DFT results

r2SCAN shifted to the HSE06 gap predicts that the beryllium molybdenum nitride BeMoN2 [P63mc, no. 186] has a static index of refraction (electronic only) of 3.22, an electronic dielectric constant of 10.4, an optical constant n at 589 nm of 3.53, a Δn(λ → ∞) of 0.551, a birefringence value (Δn) at λ = 589 nm of 0.795 and a threshold energy for direct absorption of 1 per micrometer of 2.38 eV. r2SCAN shifted to the HSE06 gap gives Ac2ZrP2N6 [R-3m, no. 166] a static index of refraction (electronic only) of 2.51, an electronic dielectric constant of 6.32, an optical constant n at 589 nm of 2.63, a Δn(λ → ∞) of 0.089, a birefringence value (Δn) at λ = 589 nm of 0.089 and a reciprocal dispersive power of 18. r2SCAN+rVV10 shifted to the HSE06 gap gives the cesium magnesium tin sulfide Cs2MgSnS4 [I-4, no. 82] a static index of refraction (electronic only) of 2.04, an electronic dielectric constant of 4.17, an optical constant n at 589 nm of 2.13, a Δn(λ → ∞) of 0.098, a birefringence value (Δn) at λ = 589 nm of 0.109 and a reciprocal dispersive power of 16. r2SCAN shifted to the HSE06 gap gives NaTiIO6 [P-31c, no. 163] a static index of refraction (electronic only) of 1.92, an electronic dielectric constant of 3.68, an optical constant n at 589 nm of 1.97, a Δn(λ → ∞) of 0.175, a birefringence value (Δn) at λ = 589 nm of 0.196 and a reciprocal dispersive power of 27. r2SCAN+rVV10 shifted to the HSE06 gap gives Sc2PoS2 [Immm, no. 71] a static index of refraction (electronic only) of 3.04, an electronic dielectric constant of 9.26, an optical constant n at 589 nm of 4.08, a Δn(λ → ∞) of 0.564, a birefringence value (Δn) at λ = 589 nm of 1.997 and a threshold energy for direct absorption of 1 per micrometer of 1.70 eV. r2SCAN+U shifted to the HSE06 gap predicts that GdMn2O5 [Pbam] has a static index of refraction (electronic only) of 2.28, an electronic dielectric constant of 5.18, an optical constant n at 589 nm of 2.38, a Δn(λ → ∞) of 0.165, a birefringence value (Δn) at λ = 589 nm of 0.180 and a reciprocal dispersive power of 17. r2SCAN+rVV10 shifted to the HSE06 gap gives the cesium potassium tin chloride Cs2KSn2Cl7 [I4/mmm, no. 139] a static index of refraction (electronic only) of 2.01, an electronic dielectric constant of 4.06, an optical constant n at 589 nm of 2.23, a Δn(λ → ∞) of 0.138, a birefringence value (Δn) at λ = 589 nm of 0.275 and a threshold energy for direct absorption of 1 per micrometer of 1.89 eV. r2SCAN+U shifted to the HSE06 gap gives AcCr(PO4)2 [P-3, no. 147] a static index of refraction (electronic only) of 1.77, an electronic dielectric constant of 3.12, an optical constant n at 589 nm of 1.79, a Δn(λ → ∞) of 0.018, a birefringence value (Δn) at λ = 589 nm of 0.019 and a reciprocal dispersive power of 58. r2SCAN shifted to the HSE06 gap predicts that CsBa(CO3)F [P-6m2, no. 187] has a static index of refraction (electronic only) of 1.57, an electronic dielectric constant of 2.47, an optical constant n at 589 nm of 1.58, a Δn(λ → ∞) of 0.086, a birefringence value (Δn) at λ = 589 nm of 0.091 and a reciprocal dispersive power of 66. r2SCAN shifted to the HSE06 gap gives the barium cadmium titanium oxide BaCd2Ti2O7 [Imm2, no. 44] a static index of refraction (electronic only) of 2.07, an electronic dielectric constant of 4.29, an optical constant n at 589 nm of 2.14, a Δn(λ → ∞) of 0.102, a birefringence value (Δn) at λ = 589 nm of 0.138 and a reciprocal dispersive power of 22. r2SCAN+rVV10 shifted to the HSE06 gap gives AsSe6IF6 [P2/c, no. 13] a static index of refraction (electronic only) of 2.36, an electronic dielectric constant of 5.55, an optical constant n at 589 nm of 2.71, a Δn(λ → ∞) of 0.335, a birefringence value (Δn) at λ = 589 nm of 0.738 and a threshold energy for direct absorption of 1 per micrometer of 2.37 eV. r2SCAN+rVV10 shifted to the HSE06 gap gives C4H10K2O12P4Zn2 [P-1, no. 2] a static index of refraction (electronic only) of 1.61, an electronic dielectric constant of 2.58, an optical constant n at 589 nm of 1.62, a Δn(λ → ∞) of 0.028, a birefringence value (Δn) at λ = 589 nm of 0.029 and a reciprocal dispersive power of 70. r2SCAN+U+rVV10 shifted to the HSE06 gap predicts that MnH2I2 [C2/m, no. 12] has a static index of refraction (electronic only) of 1.94, an electronic dielectric constant of 3.77, an optical constant n at 589 nm of 2.00, a Δn(λ → ∞) of 0.090, a birefringence value (Δn) at λ = 589 nm of 0.107 and a reciprocal dispersive power of 22. r2SCAN shifted to the HSE06 gap gives Y6SeO12 [R-3] a static index of refraction (electronic only) of 1.93, an electronic dielectric constant of 3.74, an optical constant n at 589 nm of 1.97, a Δn(λ → ∞) of 0.013, a birefringence value (Δn) at λ = 589 nm of 0.011 and a reciprocal dispersive power of 41. r2SCAN+rVV10 shifted to the HSE06 gap predicts that C12H9ClN2S [P-1] has a static index of refraction (electronic only) of 1.89, an electronic dielectric constant of 3.56, an optical constant n at 589 nm of 1.96, a Δn(λ → ∞) of 0.610, a birefringence value (Δn) at λ = 589 nm of 0.724 and a reciprocal dispersive power of 14. r2SCAN+rVV10 shifted to the HSE06 gap gives Y2Te2Se [Ibam, no. 72] a static index of refraction (electronic only) of 2.88, an electronic dielectric constant of 8.30, an optical constant n at 589 nm of 3.33, a Δn(λ → ∞) of 0.118, a birefringence value (Δn) at λ = 589 nm of 0.238 and a threshold energy for direct absorption of 1 per micrometer of 1.49 eV.